DFT results

Ta$_{2}$CN [I4$_{1}$/amd, no. 141] | DFT-r2SCAN | bulk modulus B 328 GPa
MoNbC [P3m1, no. 156] | DFT-r2SCAN | formation energy -0.36 eV per atom
Ca2Au3Sb [Pmm2] | DFT-r2SCAN | net magnetization 0.00 μB per atom
YTiSi [P4/nmm] | DFT-PBEsol | volume 19.9 Å³/atom
PdThOTe [P4/nmm] | DFT-HSE06 | formation energy -2.16 eV per atom
Ti2InN [P63/mmc], (10-10) surface | the study of adsorption in HSE06+D4 (starting from r²SCAN's structures) | Cl adsorption energy (HSE06+D4) -2.07 eV
Zn$_{4}$Ni$_{8}$Ca [I4/mmm, no. 139] | DFT-r2SCAN | volume 12.6 Å³/atom
manganese metasilicate [C2/c, no. 15] | r²SCAN+U | bulk modulus B 93 GPa [experiment: bulk modulus = 88 GPa (clinopyroxene HP-C2/c, high-pressure phase)]
Nd$_{5}$NSe$_{4}$ [C2/m, no. 12], (101) surface | DFT-r2SCAN | E$_{vac}$ − E$_{F}$ 2.50 eV
W$_{3}$TiC$_{4}$ [R3m, no. 160] | the RPA on formation and cohesion (on r²SCAN's orbitals) | RPA atomization energy per atom 7.67 eV per atom
NbGaCa$_{2}$O$_{6}$ [P2$_{1}$/c, no. 14] | DFT-r2SCAN | ρ 4.91 g cm⁻³ | energy relative to competing phases -14 meV/atom | cohesive energy of the solid 6.02 eV per atom
Hf$_{2}$N$_{2}$Po [Immm, no. 71] | DFT-r2SCAN | bulk modulus B 117 GPa